Calculated properties

tetragonal NiCuAl [I4mm, #107] by BLYP → formation energy per atom -0.34 eV atom⁻¹